First-principles data

When manganese gallium nitride (Mn3GaN) [Pm-3m] is calculated with PET-OMat-S (machine-learned potential), the G_Hill is 71.46 GPa, the VRH Young's modulus is 185.4 GPa, the single-crystal elastic constant C11 is 269.9 GPa, the single-crystal elastic constant C12 is 93.56 GPa, the single-crystal elastic constant C44 is 62.07 GPa and the VRH Poisson's ratio is 0.297. When Mn2Ni4CdSi [R-3m] is calculated with SevenNet-l3i5 (machine-learned potential), the G_Hill is 35.17 GPa, the VRH Young's modulus is 95.48 GPa, the single-crystal elastic constant C11 is 214.9 GPa, the single-crystal elastic constant C12 is 108.5 GPa, the single-crystal elastic constant C13 is 72.52 GPa and the single-crystal elastic constant C33 is 124.6 GPa. When lithium metatantalate (LiTaO3) [P4/mbm] is calculated with PET-OMAD-S+D3(BJ) (machine-learned potential), the G_Hill is 102.8 GPa, the VRH Young's modulus is 254.6 GPa, the single-crystal elastic constant C11 is 257.4 GPa, the single-crystal elastic constant C12 is 126.0 GPa, the single-crystal elastic constant C13 is 47.99 GPa and the single-crystal elastic constant C33 is 536.9 GPa. As measured, LiTaO3 (R3c) has a Young's modulus of 200 GPa (approximate value). As measured, LiTaO3 (trigonal, R3c) has a shear modulus of 92.02 GPa (298 K, Hill average of measured adiabatic single-crystal elastic constants). When cesium silicofluoride (Cs2SiF6) [Fm-3m] is calculated with PET-MAD-S 1.6 (machine-learned potential), the G_Hill is 6.55 GPa, the VRH Young's modulus is 17.73 GPa, the single-crystal elastic constant C11 is 29.62 GPa, the single-crystal elastic constant C12 is 15.23 GPa, the single-crystal elastic constant C44 is 6.16 GPa and the VRH Poisson's ratio is 0.352. We ran MACE-MPA-0 (machine-learned potential) on Ti3W9Al4 [C2] and found that its G_Hill is 108.4 GPa and its VRH Young's modulus is 280.8 GPa. When wurtzite zinc monoselenide [P63mc] is calculated with DFT-PBEsol, the G_Hill is 28.17 GPa, the VRH Young's modulus is 73.88 GPa, the single-crystal elastic constant C11 is 105.1 GPa, the single-crystal elastic constant C12 is 50.03 GPa and the single-crystal elastic constant C13 is 38.19 GPa. As measured, ZnSe (F-43m) has a shear modulus of 29 GPa (polycrystal, 298 K) and a Young's modulus of 70.3 GPa (polycrystal, CVD). When LaYTa2O8 [C2] is calculated with SevenNet-l3i5 (machine-learned potential), the G_Hill is 59.07 GPa, the VRH Young's modulus is 154.7 GPa, the VRH Poisson's ratio is 0.309, the polycrystalline longitudinal sound velocity is 5.363 km/s, the transverse elastic wave velocity in the polycrystal is 2.818 km/s and the Debye temperature from elastic constants is 395.5 K. When TiInO3 [R3c] is calculated with MACE-MPA-0 (machine-learned potential), the G_Hill is 50.49 GPa, the VRH Young's modulus is 136.8 GPa, the single-crystal elastic constant C11 is 251.8 GPa, the single-crystal elastic constant C12 is 152.8 GPa, the single-crystal elastic constant C13 is 113.1 GPa and the single-crystal elastic constant C33 is 183.1 GPa. We ran DFT-PBEsol on CaCdAsCl [P-6m2] (remark: doubtful) and found that its G_Hill is 13.18 GPa, its VRH Young's modulus is 35.80 GPa, its single-crystal elastic constant C11 is 69.04 GPa, its single-crystal elastic constant C12 is 53.09 GPa, its single-crystal elastic constant C13 is 10.42 GPa and its single-crystal elastic constant C33 is 94.34 GPa. We ran MACE-MPA-0 (machine-learned potential) on ordered Zr0.5Ti0.5N [P4/mmm] and found that its G_Hill is 124.9 GPa, its VRH Young's modulus is 321.9 GPa, its single-crystal elastic constant C11 is 417.2 GPa, its single-crystal elastic constant C12 is 206.6 GPa, its single-crystal elastic constant C13 is 140.0 GPa and its single-crystal elastic constant C33 is 480.2 GPa. We ran MACE-MPA-0 (machine-learned potential) on CoMg3O4 [Pm] and found that its G_Hill is 48.06 GPa, its VRH Young's modulus is 127.9 GPa, its highest zone-center phonon frequency of the computed cell is 523.2 cm-1, its VRH Poisson's ratio is 0.331, its polycrystalline longitudinal sound velocity is 7.544 km/s and its transverse elastic wave velocity in the polycrystal is 3.793 km/s. When NiAg [R-3m] is calculated with SevenNet-0 (machine-learned potential), the G_Hill is 39.31 GPa, the VRH Young's modulus is 107.5 GPa, the energy relative to the P4/mmm phase is 7.86 meV per atom, the VRH Poisson's ratio is 0.367, the polycrystalline longitudinal sound velocity is 4.422 km/s and the transverse elastic wave velocity in the polycrystal is 2.027 km/s. When SnBeSe2 [R-3m] is calculated with DFT-PBE (remark: doubtful), the G_Hill is 32.79 GPa, the VRH Young's modulus is 84.95 GPa, the single-crystal elastic constant C11 is 99.39 GPa, the single-crystal elastic constant C12 is 37.14 GPa, the single-crystal elastic constant C13 is 59.63 GPa and the single-crystal elastic constant C33 is 127.4 GPa. We ran PET-OMAD-S (machine-learned potential) on ScGaN2 [P4/mmm] (on the lattice of ScInN2) and found that its G_Hill is 88.96 GPa, its VRH Young's modulus is 209.4 GPa, its single-crystal elastic constant C11 is 287.9 GPa, its single-crystal elastic constant C12 is -38.17 GPa, its single-crystal elastic constant C13 is 80.51 GPa and its single-crystal elastic constant C33 is 152.1 GPa. When RuIn2 [Fddd] is calculated with MACE-MPA-0 (machine-learned potential), the G_Hill is 37.04 GPa, the VRH Young's modulus is 100.1 GPa, the VRH Poisson's ratio is 0.351, the polycrystalline longitudinal sound velocity is 4.056 km/s, the transverse elastic wave velocity in the polycrystal is 1.943 km/s and the Debye temperature from elastic constants is 245.2 K. When Ga3AgSn [R3m] is calculated with PET-OMat-S (machine-learned potential) (remark: doubtful: it relaxed to a cell whose proportions differ from the given one's by over 8%), the G_Hill is 8.61 GPa, the VRH Young's modulus is 24.41 GPa, the VRH Poisson's ratio is 0.417, the polycrystalline longitudinal sound velocity is 2.948 km/s, the transverse elastic wave velocity in the polycrystal is 1.109 km/s and the Debye temperature from elastic constants is 136.5 K. When 2H-Si0.5Ge0.5 is calculated with AM05, the G_Hill is 56.50 GPa, the VRH Young's modulus is 137.2 GPa and the energy relative to the Pmc21 phase is 18.56 meV per atom. When Cu2GaAlO4 [P-3m1] is calculated with DFT-PBE, the G_Hill is 68.13 GPa, the VRH Young's modulus is 178.8 GPa, the single-crystal elastic constant C11 is 248.2 GPa, the single-crystal elastic constant C12 is 77.73 GPa and the single-crystal elastic constant C13 is 89.45 GPa. We ran PET-OMAD-S (machine-learned potential) on TiMoN [I-4m2] and found that its G_Hill is 104.3 GPa, its VRH Young's modulus is 270.2 GPa, its single-crystal elastic constant C11 is 428.9 GPa, its single-crystal elastic constant C12 is 129.0 GPa, its single-crystal elastic constant C13 is 165.8 GPa and its single-crystal elastic constant C33 is 249.8 GPa. We ran PET-MAD-S 1.6 (machine-learned potential) on zinc silicon nitride (ZnSiN2) [P3m1] and found that its G_Hill is 104.0 GPa, its VRH Young's modulus is 262.8 GPa, its single-crystal elastic constant C11 is 337.0 GPa, its single-crystal elastic constant C12 is 123.5 GPa, its single-crystal elastic constant C13 is 84.88 GPa and its single-crystal elastic constant C33 is 405.4 GPa. We ran PET-MAD-S 1.6 (machine-learned potential) on Sc2InN3 [Immm] and found that its G_Hill is 127.4 GPa, its VRH Young's modulus is 313.8 GPa, its VRH Poisson's ratio is 0.231, its polycrystalline longitudinal sound velocity is 7.924 km/s, its transverse elastic wave velocity in the polycrystal is 4.686 km/s and its Debye temperature from elastic constants is 679.5 K. We ran DFT-PBEsol on Y2InGaO6 [R3] and found that its G_Hill is 59.24 GPa, its VRH Young's modulus is 158.5 GPa, its single-crystal elastic constant C11 is 276.2 GPa, its single-crystal elastic constant C12 is 156.4 GPa and its single-crystal elastic constant C13 is 104.2 GPa. We ran SevenNet-0 (machine-learned potential) on InAlO3 [R3c] and found that its G_Hill is 81.34 GPa, its VRH Young's modulus is 208.9 GPa, its single-crystal elastic constant C11 is 325.4 GPa, its single-crystal elastic constant C12 is 140.4 GPa, its single-crystal elastic constant C13 is 86.78 GPa and its single-crystal elastic constant C33 is 218.6 GPa. When ordered Ge0.2Si0.8C [P3m1] is calculated with PET-OMat-S (machine-learned potential), the G_Hill is 174.3 GPa, the VRH Young's modulus is 405.2 GPa, the single-crystal elastic constant C11 is 459.5 GPa, the single-crystal elastic constant C12 is 91.61 GPa, the single-crystal elastic constant C13 is 48.51 GPa and the single-crystal elastic constant C33 is 502.2 GPa.